Q: What does LAK on r2SCAN geometries give for a Ga atom (neighbours O at 1.80, 1.82, 1.91 and 1.92 Å; nearest metal In at 3.10 Å; 4.67 Å from the defect) at an O vacancy (charge +1; the missing O was bonded to 1 In, 1 Ga and 2 Zn; nearest metals In at 1.9 Å, Zn at 2.3 Å, Zn at 2.4 Å, Ga at 2.7 Å and Zn at 3.6 Å) in low-density amorphous structure of InGaZnO₄ at 5.24 grams per cubic centimetre (remark: a learned potential made the glass; this form is never the stable one in HSE06)?
A: The net s spin on the atom (in its PAW sphere) is 0.004 electrons, the net p spin on the atom (in its PAW sphere) is 0.003 electrons and the net d spin on the atom (in its PAW sphere) is 0.001 electrons.